BEEF-vdW gives the (11-20) surface of InAlTe2 [R3m] (8.1 Å film) a CBM depth below vacuum of 4.8 eV.
rev-vdW-DF2 gives I replacing Se (I_Se) (site 3 of 4) in VW₃Se₈ [P-6m2] (1 of 24 replaced) an a of 3.317 angstrom, a c of 26.02 angstrom, an average distance from the impurity site to the 3 nearest atoms of 2.793 angstrom and a per-atom volume change ΔV/V_0 of 0.302 %.
r²SCAN gives a neutral Nb-site vacancy (v_Nb) in VNbB [I4/mmm] (30 atoms/cell) a mean radial displacement of the defect's first coordination shell (positive outward) of 0.076 angstrom and a maximum host-atom displacement Δr_max of 0.078 angstrom.
GGA-PBEsol predicts that the (11-20) surface of PtCoFe [P-6m2] (4.1 Å thick layer) has a net magnetization of 1.7 Bohr magnetons per atom.
HISS predicts that a neutral Ni-site vacancy (V_Ni) (4-fold site) in Ni₃PdSr₂As₄ [P-4m2] (30 atoms/cell) has an electronic DOS in a window of about ±0.4 eV centered on the Fermi energy of 0.399 states/eV per atom.
HSE12 predicts that Sr replacing Mo (Sr_Mo) in Al₅Mo [C2/c] (1 of 6 replaced) has an electronic DOS in a window of about ±0.4 eV centered on the Fermi energy of 0.203 states/eV per atom.
DFT-LDA predicts that a 2D slab of Sn₃Zr₂S₅Se₅ [Cm] (2L) has a work function φ of 6.2 eV.
PET-OMAD-S (machine-learned potential) gives Ba2AgCu [P21/m] a compression modulus of 23 GPa.
HSE predicts that a slab model of the (110) surface of CuAu₂Ta (about 8 Å thick, with palladium in place of the outermost gold) has a calculated bandgap of 0.0 eV.
GGA-PBEsol predicts that the (010) surface of Sc5ZrRh6 [Cmmm] (6.7 Å film) has a surface energy of 1.7 J m⁻².
r2SCAN+SOC predicts that Ga₄Pd₃IrY₂ [P-4m2] has an electronic DOS in a window of about ±0.4 eV centered on the Fermi energy of 0.517 states/eV per atom.
HSE gives the (1 1 0) surface of RuOsP₄ [P2/m] (10.1 Å thick layer) (remark: doubtful: it includes the strain energy of another functional's geometry) a surface energy of 1.9 J m⁻².